{"compound": "H-terminated Si(111) (one H per surface Si atom)", "system": "etch step (*Si)Ge(OH)3 + HF(g) → *SiH + GeF(OH)3(g) (HF breaking the last Ge-Si back bond), A_cell = 1.15 nm²", "method": "transition-state theory on RPBE//r2SCAN+rVV10", "remark": "r2SCAN+rVV10 missed its lab check on barriers", "log₁₀ of the barrier-crossing rate (s⁻¹ per free site) from the gas phase at 25 °C and 1 Torr": -26.4, "log₁₀ of the barrier-crossing rate (s⁻¹ per free site) from the gas phase at 250 °C and 1 Torr": -14.3, "log₁₀ of the barrier-crossing rate (s⁻¹ per free site) from the gas phase at 600 °C and 1 Torr": -7.8, "log base 10 of the per-second reaction rate constant of the adsorbed species at 25 °C": -21.4, "log base 10 of the per-second reaction rate constant of the adsorbed species at 250 °C": -7.1, "log base 10 of the per-second reaction rate constant of the adsorbed species at 600 °C": 0.6}
{"compound": "otherwise hydrogen-terminated 4H-SiC(0001) surface with steps one bilayer high", "system": "reaction SiH2Cl2(g) → SiHCl2* + H* (dissociative adsorption) at two neighbouring atoms of a step's edge (bare C and bare C), in-plane supercell area 2.62 nm²", "method": "transition-state theory on HSE06-D3(BJ)//r2SCAN+rVV10", "remark": "r2SCAN+rVV10 missed its lab check on barriers; a spin crossing wasn't calculated", "log10 r (r in s⁻¹ per free site), from the gas phase at 1 Torr and 1100 °C": 3.5, "log10 r (r in s⁻¹ per free site), from the gas phase at 1 Torr and 1350 °C": 3.5, "log10 r (r in s⁻¹ per free site), from the gas phase at 1 Torr and 1600 °C": 3.5, "log10[k(1100 °C)/s⁻¹], starting from the adsorbed state": 12.0, "log10[k(1350 °C)/s⁻¹], starting from the adsorbed state": 12.1}
{"compound": "hydrogen-covered Si(001) with a (2×1) reconstruction", "system": "reaction GeCl2(g) + H* → GeHCl2* (insertion in a surface bond) at a surface Ge atom next to Ge, A_cell = 2.36 nm²", "method": "transition-state theory on HSE06-D3(BJ)//r2SCAN+rVV10 with a ωB97M-V cluster correction", "remark": "not checked against measurements", "log10 of the barrier-crossing rate in s⁻¹ per vacant site from the gas phase at 400 °C and 1 Torr": -4.4, "log10 of the barrier-crossing rate in s⁻¹ per vacant site from the gas phase at 600 °C and 1 Torr": -3.0, "log10 of the barrier-crossing rate in s⁻¹ per vacant site from the gas phase at 800 °C and 1 Torr": -2.1, "log10 of the barrier-crossing rate in s⁻¹ per vacant site from the gas phase at 1000 °C and 1 Torr": -1.5, "base-10 log of the elementary-step rate constant, in s⁻¹, from the adsorbed initial state at 400 °C": 3.0, "base-10 log of the elementary-step rate constant, in s⁻¹, from the adsorbed initial state at 600 °C": 5.2}
{"compound": "clean IrO2(110) slab", "system": "etch step CF4(g) → CF3 (on 1 Ir and 1 O) + F (on 1 Ir) (CF4 breaking its C-F bond), 1.20 nm² slab cell", "method": "transition-state theory on r2SCAN+rVV10", "remark": "not checked against measurements; a structure isn't fully relaxed", "log10 r (r in s⁻¹ per free site) from the gas phase at 1 Torr, 25 °C": -15.9, "log10 r (r in s⁻¹ per free site) from the gas phase at 1 Torr, 250 °C": -8.2, "log10 r (r in s⁻¹ per free site) from the gas phase at 1 Torr, 600 °C": -3.9, "log10 of the kinetic constant in s⁻¹ for the adsorbed molecule passing over the barrier at 25 °C": -14.9, "log10 of the kinetic constant in s⁻¹ for the adsorbed molecule passing over the barrier at 250 °C": -3.2, "log10 of the kinetic constant in s⁻¹ for the adsorbed molecule passing over the barrier at 600 °C": 3.1}